DFT results

| Compound | Space group | Case | Functional | Result |
|---|---|---|---|---|
| YOF | Pnma, orthorhombic | evaluated at temperature T = 300 K | r2SCAN | κ$_{L}$ 8.0 W/mK; isotopically pure κ$_{ph}$ 8.0 W/mK; κ$_{lat}$ (grain size 100 nm) 5.7 W/mK; lattice thermal diffusivity α$_{L}$ 3.0 mm²/s; volumetric specific heat at constant volume 2.63 MJ/(m³ K); mode-heat-capacity-weighted average anharmonic linewidth as a percentage of frequency 2.4 |
| Ga2Te2S | Cc | at 600 K | r2SCAN+rVV10 | κ$_{L}$ 1.9 W/mK; isotopically pure κ$_{ph}$ 1.9 W/mK; κ$_{lat}$ (grain size 100 nm) 1.3 W/mK; lattice thermal diffusivity α$_{L}$ 1.3 mm²/s; volumetric specific heat at constant volume 1.43 MJ/(m³ K); mode-heat-capacity-weighted average anharmonic linewidth as a percentage of frequency 3.2 |
| NbOI$_{3}$ | C2, monoclinic | evaluated at temperature T = 600 K | r2SCAN+rVV10 | κ$_{L}$ 1.5 W/mK; isotopically pure κ$_{ph}$ 1.5 W/mK; κ$_{lat}$ (grain size 100 nm) 1.4 W/mK; lattice thermal diffusivity α$_{L}$ 1.1 mm²/s; volumetric specific heat at constant volume 1.29 MJ/(m³ K); mode-heat-capacity-weighted average anharmonic linewidth as a percentage of frequency 4.3 |
| NaEuGeO4 | Pnma | at 600 K | r2SCAN | κ$_{L}$ 1.9 W/mK; isotopically pure κ$_{ph}$ 2.0 W/mK; κ$_{lat}$ (grain size 100 nm) 1.6 W/mK; lattice thermal diffusivity α$_{L}$ 0.72 mm²/s; volumetric specific heat at constant volume 2.70 MJ/(m³ K); mode-heat-capacity-weighted average anharmonic linewidth as a percentage of frequency 5.6 |
| MgNiGe2O6 | C2/c | at 600 K | r2SCAN+U | κ$_{L}$ 3.9 W/mK; isotopically pure κ$_{ph}$ 3.9 W/mK; κ$_{lat}$ (grain size 100 nm) 3.0 W/mK; lattice thermal diffusivity α$_{L}$ 1.2 mm²/s; volumetric specific heat at constant volume 3.21 MJ/(m³ K); mode-heat-capacity-weighted average anharmonic linewidth as a percentage of frequency 3.9 |
| Cs$_{2}$Ni$_{3}$S$_{4}$ | P6$_{3}$/mmc, hexagonal | evaluated at temperature T = 300 K | r2SCAN+rVV10 | lattice thermal conductivity κ$_{L}$ in the a direction 4.4 W/mK; κ$_{lat}$ (b axis) 4.4 W/mK; lattice part of the thermal conductivity along c 0.77 W/mK |
| BaSr2CaSb2O | I4mm | at 600 K | r2SCAN+rVV10 | κ$_{L}$ 1.1 W/mK; isotopically pure κ$_{ph}$ 1.1 W/mK; κ$_{lat}$ (grain size 100 nm) 0.91 W/mK; lattice thermal diffusivity α$_{L}$ 0.84 mm²/s; volumetric specific heat at constant volume 1.33 MJ/(m³ K); mode-heat-capacity-weighted average anharmonic linewidth as a percentage of frequency 5.5 |
| Rb$_{3}$Sr$_{2}$UO$_{6}$ | C2/m, monoclinic | evaluated at temperature T = 600 K | r2SCAN+U | lattice thermal conductivity κ$_{L}$ in the a direction 1.9 W/mK; κ$_{lat}$ (b axis) 1.7 W/mK; lattice part of the thermal conductivity along c 1.4 W/mK |